Si(100)-(2×1) with two Cl atoms per dimer, one at each end, Cl atom (in AlCl2; bonded to Al; one of 2 alike) of reacted AlMeCl2 (split into AlCl3 (with Cl from the slab, with no bond to the surface) and CH3 (on Si)), coverage 0.85 per nm² by HSE06 ΔSCF on r²SCAN+rVV10 geometries (remark: not checked against measurements; other products may be lower) => core-level Cl 2p3/2 binding-energy shift (relative to Cl bonded to Al in gaseous AlMeCl2) -0.92 eV
Al-doped polar orthorhombic Hf0.75Zr0.25O2 (Pca2₁) with Al on 6.25% of cation sites and charge-compensating vacancies on 1.56% of O sites, stress-free, one quasi-random Hf23Zr7Al2O63 cell by DFT (LDA) => mean static relative permittivity at constant strain 24.1, static dielectric tensor component ε_11 at fixed strain, with 1 along the long axis a 20.2, ε_22(0), electronic plus ionic, at fixed strain 24.3, static dielectric constant along the polar c axis at fixed strain 28.0
amorphous indium gallium oxide with an atomic In:Ga ratio of 2:1, O atom (of a hydroxyl; neighbours In at 2.18 Å (which has 4 O), In at 2.23 Å (6 O), In at 2.32 Å (7 O); H at 0.980 Å; 0.98 Å from the defect) at interstitial H (charge -1; as a hydroxyl; nearest metals In at 2.6 Å, In at 2.8 Å, In at 2.8 Å, In at 2.8 Å and Ga at 2.8 Å) by r²SCAN ΔSCF (remark: a learned potential made the glass; metals trap two of the electrons, and in HSE06 such forms are almost never as stable as charge +1; includes a lasting rearrangement of the glass; without the cell's charged background, about 0.2 eV higher per unit of positive charge) => O 1s core-level binding energy shift relative to the O average in the defect-free film 0.62 eV
amorphous gallium zinc oxide with an atomic Ga:Zn ratio of 1:5, O atom (bonded to 1 Ga and 3 Zn; 3.39 Å from the defect) at interstitial H (charge -1; as a hydroxyl; nearest metals Zn at 2.2 Å, Zn at 2.3 Å, Zn at 2.3 Å, Zn at 2.4 Å and Zn at 2.5 Å) by DFT-r2SCAN (remark: such values missed their lab check; a learned potential made the glass; it may ionize in a larger cell; metals trap two of the electrons, and in HSE06 such forms are almost never as stable as charge +1) => ¹⁷O quadrupolar coupling constant C_Q 1.44 MHz, quadrupole asymmetry parameter η 0.46
amorphous indium gallium oxide with an atomic In:Ga ratio of 3:1, 12 O atoms (those within 4 Å of the defect) at an O vacancy (charge 0; the missing O was bonded to 2 In and 1 Ga; nearest metals In at 1.6 Å, Ga at 1.6 Å, In at 2.3 Å, In at 3.2 Å and Ga at 3.5 Å) by DFT-r2SCAN (remark: not checked against measurements; a learned potential made the glass) => initial-state ⟨E_B(defect) − E_B(no defect)⟩ for the O 1s level of the same atoms 0.04 eV
α-Al2O3 (R-3c), Ga on Al's site next to Y on Al's site, charge +1, spin 1/2, about C1 symmetry, nucleus: Al with 6 O at 1.80 to 2.02 Å, 2.0 Å from the atom with the most spin by DD-PBE0 on HSE06 geometries => quadrupole coupling constant C_Q(²⁷Al) 4.78 MHz, Voronoi spin population of the atom -0.007 electrons
SiO2 on polar GaN surfaces, Si atom (bonded to 1 H at 1.48 Å and 3 O at 1.62 to 1.63 Å; 2.6 Å from the defect's centre; 2.3 Å into the amorphous SiO2 from the interface at the Ga face (0001) of GaN) at an O vacancy (charge +2; 2.5 Å into the amorphous SiO2 from the interface at the Ga face (0001) of GaN) in a stack by HSE06 ΔSCF (remark: atoms' shifts narrowly missed their lab check; one small model of the interface; a bond of the stack has broken; this charge may be bound only by the small cell; the frozen core made Si's shifts 12% too large in test molecules) => Si 2p BE shift vs. the same atom without the defect 0.36 eV
HZO (Pc), F-F pair (F_O–F_O), polar orthorhombic phase, Hf and Zr in alternate (001) planes, charge -1, spin 1/2, on the O site with 1 Hf and 2 Zr at a mean 2.11 Å and the O site with 1 Hf and 2 Zr at a mean 2.11 Å, about C1 symmetry, nucleus: Hf with 7 O at 2.04 to 2.26 Å, 5.79 Å from the atom with the most spin by DD-PBE0 on HSE06 geometries (remark: this charge is never the stable one) => Voronoi spin population of the atom 0.006 electrons
a shorted capacitor of wurtzite AlN (0001) between Ni-ended NiSi2(001) electrodes, 8 cation planes thick, fluorite-type NiSi2 strained to fit the film, abrupt single-domain model, polarized from bottom to top, with one N vacancy in the outermost layer at the bottom interface, one per 75 Å², neutral cell, planes counted from the interface that the polarization points away from by r²SCAN+rVV10 (remark: not checked against measurements; an electrode reconstructed) => polar cation–anion offset (out of plane, cation plane no. 7) 0.58 Å, polar cation–anion offset (out of plane, cation plane no. 8) 0.61 Å
polar orthorhombic (Pca21) HfO2 with Sc on 6.25% of the cation sites and compensating vacancies on 1.56% of the O sites, (001) film at -1% biaxial strain, one quasi-random Hf30Sc2O63 cell, uniform polarization reversal with oxygen crossing the cation planes, through Pbcm by DFT-r2SCAN (remark: not checked against measurements) => polarisation switching barrier 174.0 meV per formula unit, relative energy of the reversed state (initial state = 0, dopants not redistributed) 1.8 meV per formula unit, c-axis spontaneous polarization, half the polarization change on switching 67.9 μC/cm²
bare Ir(111), band of the skeletal bend at C bonded to three C and Ru (mixed with the C-C stretch of CH2 bonded to two C; skeletal bend at CH bonded to two C and Ru; the lower in wavenumber of 2 such; one mode per cell) at the reacting site after the step Ru(EtCp)2 → C14H17Ru* + H* (Ru(EtCp)2 dissociates at a C-H bond of an ethyl's CH3), 1.0 nm² cell by DFT-PBEsol (remark: such values missed their lab check in r2SCAN+rVV10; the product may have lower forms) => harmonic frequency 591 cm⁻¹
amorphous phase of In-Ga-Zn-O with 3:2:1 cation stoichiometry, Zn atom (neighbours O at 1.98, 1.98 and 1.99 Å; H at 1.67 Å; nearest metal Zn at 3.15 Å; 1.67 Å from the defect) at an O vacancy with one H 2.4 Å away (charge -1; as H on metal; the missing O was bonded to 1 In, 1 Ga and 2 Zn; the metals nearest to the vacant site are In at 1.7 Å, In at 1.9 Å, Ga at 2.5 Å, In at 2.5 Å and In at 3.4 Å) by LAK on r²SCAN geometries (remark: such values missed their lab check; a learned potential made the glass; it may ionize in a larger cell; metals trap two of the electrons, and in HSE06 such forms are almost never as stable as charge +1) => C_Q (e²qQ/h) of ⁶⁷Zn -13.1 MHz, quadrupole asymmetry parameter η 0.27
cubic Y2O3 (Ia-3), Hf on Y's site next to N on O's site, in its lowest form at each charge by DFT-r2SCAN (remark: not checked against measurements) => lowest eigenvalue of the elastic dipole tensor in charge state 0 (positive for lattice expansion) -7.0 eV, intermediate principal elastic dipole component, charge 0 (sign convention: positive = expansive) -6.4 eV, largest eigenvalue of the defect force-dipole tensor at charge 0 (positive when the defect expands the lattice) -2.9 eV
In at the coincidence interface of Rh(111) with Al-terminated α-Al2O3(0001), substituting on the most open Rh site, one solute atom per 0.75 nm², matched at 3:1 surface cells, rotated by 30°, Al2O3 strained by -2.2% and -2.2% by DFT-r2SCAN (remark: not checked against measurements; an idealized interface, with no sites tried inside the Al2O3; the cell's two interfaces act on each other across the thin layer; a lower structure may exist; a lower, rearranged form isn't counted; the host has moments that may be an artifact) => E_seg vs. substitutional solute in bulk Rh (E_seg < 0: segregation favored) -0.28 eV
CuAu-I ordered InGaAs2 (P-4m2), Be-Si pair (Be_Ga–Si_In), In and Ga in alternate (001) planes (the real alloy is mostly random), charge 0, atom: As with 1 Si at 2.40 Å, 1 Be at 2.41 Å, 1 Ga at 2.53 Å and 1 In at 2.65 Å, 2.4 Å from the defect by HSE06 ΔSCF on r²SCAN geometries (remark: such values missed their lab check; one k-point can split like atoms by about 0.3 eV) => As 3d XPS chemical shift relative to the defect-free host 0.23 eV
monoclinic zirconia, Ga-Ta pair (Ga_Zr–Ta_Zr), charge -1, spin 1/2, about C1 symmetry, nucleus: O with 3 Zr at 2.14 to 2.25 Å and 1 Ta at 2.22 Å, 2.22 Å from the atom with the most spin by DFT-HSE06 => smallest-magnitude principal value of the ¹⁷O hyperfine tensor -1.19 MHz, ¹⁷O principal hyperfine coupling constant (middle by magnitude) 4.53 MHz, largest-magnitude principal value of the ¹⁷O hyperfine tensor 6.34 MHz, core contribution to the ¹⁷O Fermi contact term 0.06 MHz
Zn2SnO4 (P4122) with Sb on 12.5% of the Sn sites (1.5×10²¹ cm⁻³), periodic array of neutral dopants, at the undoped r2SCAN lattice, no spin-orbit coupling by DFT-r2SCAN (remark: the same calculation in HSE06 missed its lab check) => BM shift (undoped host, RBA, same electron density n) 1.375 eV, electron optical mass (pristine host, rigid-band model, same carrier concentration) 0.471 m_e, unscreened Drude plasma frequency of the pure host with equivalent rigid-band electron doping 2.13 eV
amorphous Ga-Zn oxide (Ga:Zn = 1:2), Ga atom (neighbours O at 1.81, 1.84 and 1.94 Å; H at 1.58 Å; nearest metal Ga at 2.85 Å; 1.58 Å from the defect) at an O vacancy holding one H (charge -1; as H on metal; the missing O was bonded to 2 Ga and 1 Zn; nearest metals Zn at 1.8 Å, Ga at 1.9 Å, Ga at 2.1 Å, Zn at 2.7 Å and Ga at 3.4 Å) by DFT-r2SCAN (remark: such values missed their lab check; a learned potential made the glass; metals trap two of the electrons, and in HSE06 such forms are almost never as stable as charge +1) => C_Q(⁷¹Ga) 27.0 MHz, quadrupole asymmetry parameter η 0.46
β-Si3N4(0001) with 6.0 NH2 and 6.0 NH per nm², etch step (*N)2(*NH)Si(OCH3) + HCl(g) → (*N)2(*NH)SiCl + CH3OH(g) (HCl replacing OCH3), 1.50 nm² cell by r²SCAN+rVV10 (remark: the saddle may be that of another motion; so low a frequency is only rough) => ν_imag(TS) (lower bound) 92 cm⁻¹
H/GaN(000-1), reaction B(C2H5)3(g) + H* → B(C2H5)2* + C2H6(g) (exchange with a surface group; the molecule's C atom bonds to the surface group's H atom, and the rest of the molecule stays on the surface) at a surface N atom, H on three top atoms in four, 1.05 nm² cell by r²SCAN+rVV10 => ZPE shift of the forward reaction barrier, from the adsorbed state -0.09 eV, ΔE_ZPE of the TS with respect to the separated reactants -0.11 eV, ZPE correction to the adsorption energy of the unreacted adsorbed state -0.02 eV, change in the reaction energy on including ZPE, for separated reactants going to separated products -0.03 eV
a single Fe adatom at a B step (with a triangular microfacet) of Au(111) by transition-state theory on PBEsol with r²SCAN+rVV10's prefactor (remark: the same calculation in r2SCAN+rVV10 missed its lab check on barriers) => hopping rate per path along the step edge, at its foot, at 25 °C 280000 s⁻¹, hopping rate per path along the step edge, at its foot, at 100 °C 7.2e+06 s⁻¹, hopping rate per path along the step edge, at its foot, at 250 °C 3e+08 s⁻¹, hopping rate per path along the step edge, at its foot, at 400 °C 2.4e+09 s⁻¹
c-boron nitride, B self-interstitial, charge -1, Cs but nearly C2v symmetry, local vibrational mode: the 3rd highest of 3 by HSE06 at r²SCAN's lattice => harmonic vibrational frequency 1522 cm⁻¹
a bilayer of GaSe-type Ga2SSe (S-Ga-Ga-Se from the bottom) with its upper layer shifted 5/12 of the cell's long diagonal from AbbA AccA stacking, sites lettered from the bottom, anions in capitals, AbbA BaaB is at 1/3 by r²SCAN+rVV10 (remark: not checked against measurements) => relative stacking energy (reference: AbbA BaaB) 7.49 meV per unit cell, interlayer distance between facing atomic planes 3.330 Å, electrostatic potential of the top vacuum region relative to the bottom one 426.1 mV
AlFI2(ads) → AlFI(ads) + I(ads) on Al-terminated D023-ZrAl3(110) by rev-vdW-DF2 (remark: this method puts whole depositions too far uphill) => ΔE_rxn (species adsorbed separately) 0.02 eV
ferroelectric LiNbO3 (R3c), interstitial Pt by DFT-HSE06 (remark: the guest may have taken a host atom's site) => nearest-neighbor Pt-O distance (charge state +6) 1.89 Å, nearest-neighbor Pt-O distance (charge state +5) 1.91 Å, nearest-neighbor Pt-O distance (charge state +4) 1.98 Å, nearest-neighbor Pt-O distance (charge state +2) 2.02 Å, nearest-neighbor Pt-O distance (charge state 0) 1.99 Å
InN (P63mc) with Se on 6.25% of the N sites (2.0×10²¹ cm⁻³), periodic array of neutral dopants, at the undoped r2SCAN lattice, no spin-orbit coupling by TASK on r²SCAN geometries (remark: the same calculation in HSE06 missed its lab check) => Fermi level position above the VBM 2.546 eV, optical band gap widening 2.234 eV, optical m* for n-type carriers 0.532 m_e, unscreened plasma frequency 2.28 eV
cubic gallium arsenide, Be-vacancy pair (Be_Ga–Vac_As), charge +1, spin 1/2, about Cs symmetry, nucleus: As with 4 Ga at 2.45 to 2.47 Å, 2.46 Å from the atom with the most spin, mean of 2 alike by PBEsol on HSE06 geometries (remark: this charge is never the stable one) => ⁷⁵As nuclear quadrupole coupling constant 30.3 MHz, Voronoi spin population of the atom 0.036 electrons
isolated slab with 8 metal-atom layers built from bulk P42/nmc HfO2 in the (112) orientation, indexed on a 3.6 × 3.6 × 5.2 Å cell, with 1 × (3 O replaced by 2 N) on each face per 36 Å² cell by LDA on r²SCAN+rVV10 geometries (remark: not checked against measurements; it may have no barrier to the lower form; only metastable) => surface formation energy (mean of both faces, relative to the crystal and free NH3 and H2O at 0 K) 3.8 J/m2, E − E_ref (ref.: bulk monoclinic P21/c with isolated NH3 and H2O at 0 K) 1188.4 meV per cation, magnitude of the vacuum-level step across the film 0.01 eV
4H-SiC(0001), with one OH on each top Si atom, gain peak (mostly the rock of CH3 bonded to N) in the infrared difference spectrum (after less before, reacting groups only, field normal to the surface, 20 cm-1 line width) of the step O-H* + Hf(NMe2)4 → O-Hf(NMe2)3* + HNMe2, 1.0 nm² cell by r²SCAN+rVV10 (remark: not checked against measurements; an idealized termination; the product may have lower forms) => gain in integrated IR intensity per cell, taken as that of one line of matching height 19 km/mol
bare InP(110) following oxygen adsorption, 0.7 × 10¹⁴ cm⁻² O added, 1.47 nm² cell by r²SCAN+rVV10 (remark: from a provisional projection; this coverage is unstable against its neighbours, or a lower structure was missed) => mean O-P ICOHP for added O bonded to 1 P -11.79 eV, avg. O-P bond order from ICOBI, added O on 1 P 1.18
O monovacancy close to the am-SiO2/beta-Ga2O3(-201) heterointerface, 5.7 Å into the amorphous SiO2 from interface 1, at a site bonded to 2 Si by DFT-r2SCAN (remark: one site in one model; a metastable level in HSE06; the same calculation in HSE06 missed its lab check) => thermodynamic transition level ε(+1/0) relative to the β-Ga2O3 VBM 0.13 eV
gas-phase silylation reaction SiBr4 + SiH2Cl2 → SiHCl2SiBr3 + HBr by r²SCAN-D4//ωB97X-D3(BJ) (remark: not checked against measurements) => reaction enthalpy ΔH_r (298 K) 74.3 kJ mol⁻¹